formula & system & theory & remark & result \\
\hline
amorphous SiO2 with 4.1 OH per nm² & MoO2Cl2 adsorbed on a full inhibitor layer of aniline (bound by aniline + OH* → C6H6N* + H2O; 3.4 per nm²), 1.45 nm² cell & transition-state theory on rev-vdW-DF2//r2SCAN+rVV10 & not checked against measurements; one patch of a glass that a learned potential made; the slab has a lower form; with estimated vibrations & log10 of the first-order rate constant for molecular desorption in s⁻¹ at 250 °C 13.0 \\
a-In–Ga–Zn–O with cation ratio In:Ga:Zn = 3:1:1 & In atom (bonded to 7 O; to 6 O without the defect; 3.44 Å from the defect) at interstitial H (charge -1; as H on metal; nearest metals Ga at 1.6 Å, Ga at 2.1 Å, Ga at 3.1 Å, In at 3.2 Å and In at 3.2 Å) & HSE06 on r2SCAN geometries & such values missed their lab check, which had only other elements; a learned potential made the glass; usually not the lowest form at this charge & C_Q(¹¹⁵In) 228 MHz \\
gas-phase reaction HfCl3(NiPr2) → HfCl3 + NiPr2 & - & CCSD(T)//PBE0-D3(BJ) & not checked against measurements & bond strength as the dissociation enthalpy at T = 298 K 417.7 kJ mol⁻¹ \\
H/Si(110) & reaction SiH3(g) + H* → SiH4(g) (abstraction by a radical) at a surface Si atom, 1.25 nm² cell & HSE06-D3(BJ)//r2SCAN+rVV10 with a ωB97M-V cluster correction & not checked against measurements; the surface has already gained unpaired spins & ΔE$_{ads}$ before reaction (negative if bound) -0.18 eV \\
the reaction CH3C(CH2)O* + O* → CH3C(CH)O* + OH* on Mo(110) & - & harmonic transition-state theory on optB88-vdW//rev-vdW-DF2 & the same calculation in rev-vdW-DF2 missed its lab check on barriers & log10(k$_f$/s⁻¹) at 200 °C, per site at unit coverages -0.8; log10(k$_f$/s⁻¹) at 300 °C, per site at unit coverages 1.6; log10(k$_f$/s⁻¹) at 400 °C, per site at unit coverages 3.3; log10 of the reverse rate coefficient in s⁻¹ per surface site at 300 °C, for unit coverages of the reacting species 7.7 \\
a-In–Ga–Zn–O with cation ratio In:Ga:Zn = 3:1:2 & H atom (neighbours In at 1.94 Å (which has 4 O), In at 2.02 Å (4 O), In at 2.15 Å (5 O); nearest O at 2.46 and 2.76 Å) at an O vacancy holding two H (charge 0; as two H on metals; the missing O was bonded to 4 In; nearest metals In at 1.9 Å, In at 2.2 Å, In at 2.4 Å, In at 2.4 Å and Ga at 3.4 Å) & r2SCAN & such values missed their lab check, which had only other elements; a learned potential made the glass & C_Q (e²qQ/h) of ²H 0.041 MHz; η (EFG) 0.75 \\
InBr$_2$(CO)⁻ formation by electron attachment to gas-phase InBr$_3$(CO) with loss of a neutral bromine atom & - & ωB97M-V//ωB97X-D3(BJ) & not checked against measurements & minimum energy thermochemically required for the reaction at 0 K -0.02 eV \\
amorphous In-Ga oxide (In:Ga = 3:1) & O atom (bonded to 3 In and 1 Ga; 2.94 Å from the defect) at an O vacancy holding two H (charge 0; as two H on metals; the missing O was bonded to 1 In and 2 Ga; nearest metals Ga at 1.8 Å, In at 2.2 Å, Ga at 2.5 Å, Ga at 2.9 Å and Ga at 3.5 Å) & r2SCAN & such values missed their lab check; a learned potential made the glass & oxygen-17 quadrupolar coupling C_Q 2.80 MHz; η (EFG) 0.25 \\